First-principles data

| crystal | space group | case | functional | remark | Fermi-contact hyperfine coupling a for silicon-29 [MHz] | axial spin-dipolar term b of the ²⁹Si A-tensor (A∥ = a_iso + 2b) [MHz] |
|---|---|---|---|---|---|---|
| diamond cubic silicon | Fd3̄m, no. 227 | interstitial hydrogen atom neighboring gold at a substitutional site, charge +1, spin 1/2, about C1 symmetry, nucleus: Si with 4 Si at 2.36 to 2.37 Å, 3.8 Å from the atom with the most spin | r2SCAN on HSE06 geometries | the isotropic part lacks core polarization | -17.2 | -3.91 |
| 4H-silicon carbide | P6₃mc, no. 186 | carbon vacancy neighboring a silicon antisite on the carbon site, 4H polytype, charge -1, spin 1/2, on the quasi-cubic site of C and the quasi-cubic site of C, about C1 symmetry, nucleus: Si with 4 C at 1.87 to 1.89 Å, 3.17 Å from the atom with the most spin | hybrid DFT (HSE06) | the isotropic part lacks core polarization | -17.4 | -0.43 |
| α-quartz silicon dioxide | - | nitrogen substitutional on oxygen neighboring an arsenic substitutional on silicon, charge +1, spin 1/2, about C1 symmetry, nucleus: Si with 3 O at 1.59 to 1.60 Å and 1 N at 1.76 Å, 1.76 Å from the atom with the most spin | PBEsol on HSE06 geometries | the isotropic part lacks core polarization | 27.7 | -0.36 |
| beta-silicon nitride | - | interstitial carbon atom, charge +1, spin 1/2, about C1 symmetry, nucleus: Si with 3 N at 1.71 to 1.74 Å and 1 C at 1.82 Å, 1.82 Å from the atom with the most spin | hybrid DFT (HSE06) | the isotropic part lacks core polarization | 42.8 | 2.40 |
| sinoite (disilicon dinitride oxide) | - | silicon vacancy neighboring a fluorine substitutional on oxygen, charge -1, spin 1, about C1 symmetry, nucleus: Si with 1 O at 1.62 Å and 3 N at 1.68 to 1.74 Å, 1.68 Å from the atom with the most spin | r2SCAN on HSE06 geometries | the isotropic part lacks core polarization | 16.3 | -1.17 |
| zircon-type hafnium orthosilicate | - | hafnium vacancy, charge -1, spin 1/2, about C1 symmetry, nucleus: Si with 4 O at 1.61 to 1.69 Å, 1.69 Å from the atom with the most spin | hybrid DFT (HSE06) | this charge is never the stable one; the isotropic part lacks core polarization | 32.9 | -1.03 |
| zinc-blende SiGe | F4̄3m, no. 216 | interstitial fluorine atom neighboring a germanium vacancy, an ordered alloy, charge -2, spin 1/2, about Cs symmetry, nucleus: Si with 4 Ge at 2.40 to 2.42 Å, 6.27 Å from the atom with the most spin, mean of 2 alike | DD-PBE0 on HSE06 geometries | the isotropic part lacks core polarization | -13.0 | -2.15 |